ZrSi2 (zirconium disilicide) (Cmcm, No. 63), (110) surface, film thickness 14.3 Å by DFT (PBEsol) → surface energy 2.0 J m-2